Calculations on SiCl4 adsorbed on bare GaSb(110) (coverage 0.63 per nm², intact) with r²SCAN+rVV10 yield a closest-contact distance between adsorbate Cl and surface Ga atoms not bonded to each other of 3.24 Å and a maximum adsorption-induced Si–Cl bond length change of 0.013 Å.